Computed values

ScTi3N4 [Pm-3m], +1% biaxial strain in the (001) plane by PBE → cell volume per atom 10.1 Å^3/atom